Calculations on ScAgGe (space group P-62m) with r2SCAN yield a shortest Ag–Ge bond length of 2.61 Å and a shortest Sc–Ge bond length of 2.87 Å.

Calculations on PuIn3Sc2Te6 (space group C2/m, monoclinic) with r2SCAN+rVV10 shifted to the HSE06 gap yield a n(0) of 4.11, a high-frequency dielectric constant of 16.9, a refractive index at 589 nm of 4.15, a static electronic birefringence of 0.173, a double refraction for 589 nm light of 0.422 and an optical absorption edge at 1 μm⁻¹ (direct transitions only) of 0.49 eV.